Formula, Space group, Method, Result
RhAlCl6, C2, rVV10, lowest optical phonon at the zone centre (negative if imaginary) 115.1 cm⁻¹
kesterite ZnAg2SiS4, -, r2SCAN+SOC, volume 21 Å³/atom